Computed values

1. amorphous SiO₂ with 4.1 OH per 100 Å² of surface, dichlorobis(cyclopentadienyl)hafnium adsorbed on a full inhibitor layer of acetic acid (bound by AcOH + OH* → C2H3O2* + H2O; 3.4 per nm²), less one molecule per cell,, lateral cell area: 1.45 nm²: HSE06-D3(BJ)//r2SCAN+rVV10 (remark: not checked against measurements; one patch of a glass that a learned potential made; the slab has a lower form) adsorption energy for molecular (undissociated) adsorption, negative if favourable -1.09 eV
2. amorphous Si3N4 with 4.3 NH2 and 4.3 NH per nm², HfCl4 adsorbed on a full inhibitor layer of benzotriazole (bound by benzotriazole + NH2* → C6H4N3* + NH3; 3.4 per nm²), 1.16 nm² cell: optB88-vdW//r2SCAN+rVV10 (remark: not checked against measurements; one patch of a glass that a learned potential made; the slab has a lower form) adsorption energy for molecular (undissociated) adsorption, negative if favourable -0.76 eV
3. bare Ru(0001) slab, HfCl4 adsorbed on a full inhibitor layer of pentanenitrile (bound by BuCN → C5H8N* + ½ H2; 2.5 per nm²), less one molecule per cell,, lateral cell area: 1.57 nm²: optB88-vdW//r2SCAN+rVV10 (remark: not checked against measurements) adsorption energy for molecular (undissociated) adsorption, negative if favourable -3.14 eV
4. clean (100)-oriented TiN surface, MoOCl4 adsorbed on a full inhibitor layer of butanal (bound by butanal → C4H7O* + ½ H2; 5.6 per nm²), less one molecule per cell,, lateral cell area: 1.78 nm²: optB88-vdW//r2SCAN+rVV10 (remark: not checked against measurements; its electronic state is in doubt; the adsorbed precursor is ionized, so this holds only at about one per cell) adsorption energy for molecular (undissociated) adsorption, negative if favourable -1.67 eV
5. amorphous HfO₂ with 6.7 OH per 100 Å² of surface, HfCl4 adsorbed on a full inhibitor layer of 3-hexyne (bound by hexyne + H* → C6H11*; 2.5 per nm²), less one molecule per cell,, lateral cell area: 1.19 nm²: HSE06-D3(BJ)//r2SCAN+rVV10 (remark: not checked against measurements; one patch of a glass that a learned potential made) adsorption energy for molecular (undissociated) adsorption, negative if favourable -2.00 eV
6. amorphous Al2O3 with 7.2 OH per nm², bis(tert-butylimido)bis(dimethylamido)molybdenum adsorbed on a full inhibitor layer of bis(dimethylamino)dimethylsilane (bound by SiMe2(NMe2)2 + H* → SiC4H12N* + C2H7N; 1.8 per nm²), 1.11 nm² cell: HSE06-D3(BJ)//r2SCAN+rVV10 (remark: not checked against measurements; crowded by its periodic images; one patch of a glass that a learned potential made; the slab has a lower form) adsorption energy for molecular (undissociated) adsorption, negative if favourable -0.76 eV
7. bare Mo(110) slab, tricarbonyl(trimethylenemethane)ruthenium adsorbed on a full inhibitor layer of butanethiol (bound by BuSH → C4H9S* + ½ H2; 5.9 per nm²), less one molecule per cell,, lateral cell area: 1.54 nm²: rev-vdW-DF2//r2SCAN+rVV10 (remark: not checked against measurements) adsorption energy for molecular (undissociated) adsorption, negative if favourable -0.34 eV
8. bare Cu(111) slab, tetrakis(tert-butoxo)hafnium adsorbed on a full inhibitor layer of 3-hexyne (bound by hexyne → C6H9* + ½ H2; 2.7 per nm²), lateral cell area: 1.48 nm²: optB88-vdW//r2SCAN+rVV10 (remark: not checked against measurements; the inhibitors move aside, over an unknown barrier) adsorption energy for molecular (undissociated) adsorption, negative if favourable -1.38 eV
9. bare W(110), bis(ethylcyclopentadienyl)ruthenium adsorbed on a full inhibitor layer of ethanol (bound by EtOH → C2H5O* + ½ H2; 6.7 per nm²), 1.48 nm² cell: rev-vdW-DF2//r2SCAN+rVV10 (remark: not checked against measurements) adsorption energy for molecular (undissociated) adsorption, negative if favourable -0.57 eV
10. Cu2O(100) with 5.6 bridging OH per nm² (a model of copper's native oxide), tetrakis(ethylmethylamido)hafnium adsorbed, 1.43 nm² cell: optB88-vdW//r2SCAN+rVV10 (remark: not checked against measurements) adsorption energy for molecular (undissociated) adsorption, negative if favourable -1.51 eV